Calculated properties

| Crystal | Space group | Case | Theory | Electron affinity (EA) [eV] |
|---|---|---|---|---|
| In2AlAs3 (010) surface | Imm2 | 12.6 Å thick layer | WC | 3.89 |
| Na2PdC2 | P-3m1 | (11-20) surface, 6.7 Å film | HSE06@PBE | 3.26 |
| Ge2SSe | P21/m | nanosheet, 3-layer slab | rev-vdW-DF2 | 3.77 |
| barium tetrafluorostannate | P4/nmm | nanosheet, 1 layer thick | HSE06@PBE | 1.21 |